{"formula": "Al4C2Si", "sg": "R-3m", "xc": "PET-OMAD-S (machine-learned potential)", "bulk modulus [GPa]": 120}
{"formula": "CSi3", "sg": "R-3", "xc": "PBE+D2", "density of states within about 0.4 eV of the Fermi level [states/eV per atom]": 0.148}
{"formula": "alpha-plumbous oxide", "sg": "P4/nmm", "case": "2D sheet, 2 ML", "xc": "WC", "computed band gap [eV]": 2.0, "measured": "bulk PbO (litharge (α, tetragonal), P4/nmm): band gap = 1.9 eV"}
{"formula": "Cd2Zn3S4Se", "sg": "R3m", "case": "(11-20) surface, 4.0 Å film", "xc": "r2SCAN", "electron affinity [eV]": 3.4}
{"formula": "ordered In0.4Ga0.2Al0.4As", "sg": "Cm", "xc": "PBEsol", "bulk modulus [GPa]": 64}
{"formula": "fluorite-type nickel disilicide", "case": "(110) facet, t_film = 9.6 Å", "xc": "r2SCAN", "surface energy [J/m²]": 1.3}
{"formula": "vanadium(IV) fluoride", "case": "2D sheet", "xc": "r2SCAN", "largest spin moment on one atom [μB]": 1.002}
{"formula": "Mo2CoPtSi8", "sg": "P2/m", "xc": "PBE", "volume [Å³ per atom]": 15}
{"formula": "RhPb2", "sg": "I4/mcm", "case": "(101) facet, t_film = 6.6 Å", "xc": "PBEsol", "surface energy [J/m²]": 0.7}
{"formula": "perovskite yttrium orthochromite", "case": "(100) facet, t_film = 8.4 Å", "xc": "PBE", "remark": "not the ground state", "largest spin moment on one atom [μB]": 2.737}
{"formula": "ordered Cs1.5K0.5Se3", "sg": "Cm", "xc": "LDA", "energy of mixing from Cs2Se3 and K2Se3 in the Cmc21 structure [meV/atom]": 14.87, "hole mass (harmonic mean over directions) [m_e]": 1.916}
{"formula": "Ge2HfSi3N8", "sg": "Pm", "xc": "PBEsol", "density [g/cm³]": 5.116, "mean distance to the nearest neighbour [Å]": 1.775, "lattice constant a [Å]": 7.918, "lattice constant b [Å]": 3.041, "lattice constant c [Å]": 7.951, "β of the conventional cell [°]": 118.2}
{"formula": "CeFe2Si2", "sg": "I4/mmm", "case": "(101) facet, t_film = 7.3 Å", "xc": "PET-OMat-S (machine-learned potential)", "surface energy [J/m²]": 2.0}
{"formula": "TaSiC2", "sg": "R3m", "case": "(11-20) surface, 9.6 Å film", "xc": "PBE", "surface energy [J/m²]": 1.8}
{"formula": "zinc-blende gallium monophosphide", "case": "neutral Ga_P center, 32-atom simulation cell", "xc": "r2SCAN", "remark": "doubtful: the moment doesn't fit the electron count, so bands are partly filled on this k-mesh", "net spin moment of the cell [μB]": 0.889, "largest spin moment on one atom [μB]": 0.095}
{"formula": "Mg4Se3Te", "sg": "P3m1", "case": "neutral Te vacancy, 32-atom cell", "xc": "HSE06@PBE", "computed widest gap near the Fermi level [eV]": 1.797, "computed gap between filled and empty levels [eV]": 1.797}